Simulation summary

1. AlSn4Ta3O13 (aluminum tin tantalum oxide) [P1]: r2SCAN V/N 13.6 Å³/atom
2. LiAlCl4 (lithium aluminum chloride) [Pmn21]: r2SCAN ΔEf -1.91 eV atom⁻¹
3. Al2I3Br3 [Cm]: rev-vdW-DF2 ΔEf -0.85 eV atom⁻¹
4. beta-SnS [Cmcm]: r²SCAN+rVV10 average electron effective mass 0.22 mₑ; vs lab value: SnS (orthorhombic, Pnma): electron mass 0.45 m_e (density-of-states)